compound & case & theory & remark & In 1s binding energy shift in the initial-state approximation, relative to the In mean in the pristine film [eV] & change in the atom's initial-state In 1s binding energy on introducing the defect [eV] \\
\hline
In-Ga-O in the amorphous phase (In:Ga at. ratio 3:1) & In atom (bonded to 6 O; 3.92 Å from the defect) at interstitial H (charge -1; as a hydroxyl; nearest metals Ga at 2.3 Å, Ga at 2.4 Å, In at 2.8 Å, In at 3.0 Å and In at 3.1 Å) & r2SCAN & not checked against measurements; a learned potential made the glass; it may ionize in a larger cell; metals trap two of the electrons, and in HSE06 such forms are almost never as stable as charge +1; without the cell's charged background, about 0.2 eV higher per unit of positive charge; with the core hole its sign may differ & -0.04 & -0.03 \\